Calculated properties

Q: What does DFT-PBEsol give for a (010) slab of Hg4S2SeTe (Cm) (6.5 Å thick layer)?
A: The electron affinity is 4.5 eV.

Q: What does DFT-PBEsol give for a (110)-cut slab of boron monoarsenide (roughly 14 Å in thickness, outermost As sites occupied by N)?
A: The electron affinity is 4.7 eV.

Task: estimate the PBEsol+D3(BJ) result for a (110) slab of NaCl-type lithium iodide (4.3 Å thick layer).
Answer: surface energy 0.4 J/m2

Task: estimate the DFT-PBE result for a (110) slab of TiPtSi (F-43m) (6.3 Å thick layer).
Answer: mean distance to the closest neighbouring atom 2.478 angstrom, film thickness t from the outermost nuclear positions 4.229 angstrom and closest atom–atom distance 2.420 angstrom

Task: estimate the DFT-PBEsol result for Al substituting for Si in willemite-II Si3N4 (I-43d) (1 in 24).
Answer: ΔE_sub 1.2 eV

Q: What does DFT-PBE give for a substitutional vanadium impurity at the Ge site (5-fold site) in germanium(IV) oxide (C2/m) (site fraction 1/12)?
A: The ΔE_sub is -2.7 eV.

Task: estimate the DFT-PBEsol result for a neutral N vacancy (V_N) (next to 4 Hf and 2 Ti) in HfTiN2 (P4/mmm) (32-atom cell, chemical potentials of the pure elements).
Answer: formation enthalpy 3.6 eV

Q: What does RPBE give for the (11-20) surface of HgZnSe2 (P3m1) (8.3 Å film)?
A: The IP is 5.5 eV.

Task: estimate the DFT-PBEsol result for Y2FeCo3B4 (C222).
Answer: ΔHf -0.6 eV/atom

Task: estimate the DFT (LDA) result for the (10-10) surface of wurtzite GaAs (P63mc) (10.3 Å film).
Answer: mean distance to the closest neighbouring atom 2.406 angstrom, film thickness t from the outermost nuclear positions 8.534 angstrom and closest atom–atom distance 2.353 angstrom

Q: What does PBEsol+D3(BJ) give for the (11-20) surface of Al4P2AsSb (R3m) (10.1 Å film)?
A: The IP is 4.9 eV.

Task: estimate the DFT (LDA) result for a substitutional As impurity at the Te site (As_Te) in B2CTe (R3m) (14.3% As doping).
Answer: N(E) within ~0.4 eV of EF 0.172 states/eV per atom

Q: What does optB86b-vdW+U give for BaPbSn2O6 (Pmm2)?
A: The mean atomic volume is 14 Å³ per atom.

Q: What does optB86b-vdW give for a neutral Al vacancy (V_Al) (site 2 of 3) in YAl3O6 (R3) (40-atom cell, chemical potentials of the pure elements) (remark: doubtful: it includes the strain energy of another functional's geometry)?
A: The formation enthalpy is 11.5 eV.

Task: estimate the DFT-PBE result for a (110) slab of B3 aluminum monophosphide (3.9 Å thick layer).
Answer: surface energy 0.7 J/m2

Task: estimate the PW91 result for the (11-20) surface of In2PAs (R3m) (6.4 Å film).
Answer: IP 5.1 eV

Q: What does DFT-PBEsol give for InGaAsSb (P3m1)?
A: The mean atomic volume is 28 Å³ per atom.

Q: What does DFT-PBEsol give for a (0001) slab of Ni3Sn (P6_3/mmc) (6.4 Å thick layer) (remark: doubtful)?
A: The N(E) within ~0.2 eV of EF is 1.143 states/eV per atom.

Q: What does DFT (r2SCAN) give for Ga7AsSb6 (Cm) (remark: doubtful)?
A: The N(E) within ~0.4 eV of EF is 0.024 states/eV per atom.

Task: estimate the vdW-DF-cx result for a substitutional Sb impurity at the W site (Sb_W) in a sheet of WSeTe (site fraction 1/12) (remark: doubtful).
Answer: work function Φ 5.0 eV

Q: What does DFT (r2SCAN) give for a neutral Si vacancy (V_Si) (site 3 of 7) in GeSi7 (R3m) (in the silicon-rich limit, using a cell of 32 atoms) (remark: doubtful: it includes the strain energy of another functional's geometry)?
A: The formation enthalpy is 2.8 eV.

Q: What does DFT-PBEsol give for Ca4Se3O (Pm-3m)?
A: The bulk modulus K is 57 GPa.

Q: What does PET-OMAD-S (machine-learned potential) give for the (11-20) surface of Ga4AlP5 (R3m) (5.8 Å film)?
A: The surface energy is 0.9 J/m2.

Q: What does DFT-PBE give for a neutral O vacancy (3-fold site) in Hf3TiO8 (I-42m) (24-atom cell, from the pure elements)?
A: The formation enthalpy is 5.9 eV.